Simulation summary

formula  case  theory  remark  log10 of the equilibrium fractional coverage of the molecular (non-dissociated) precursor state at 250 °C, ignoring its reactions
methylated amorphous SiO2 (a model of SiOCH), with 2.8 Si-CH3 and 1.4 OH per nm², carrying the product of O-H* + Ru(EtCp)(dmpd) → O-Ru(EtCp)* + Hdmpd  H2 adsorbed, 1.45 nm² supercell, gas pressure 10 Pa  transition-state theory on HSE06-D3(BJ)//r2SCAN+rVV10  not checked against measurements; one patch of a glass that a learned potential made; the precursor's own reaction is doubtful; the slab may have a lower form  -5.9